DFT results

Q: What does r2SCAN give for Na2TlBiI3Br3 [P1]?
A: The mean distance from Br to its 4 nearest neighbours is 3.122 Å.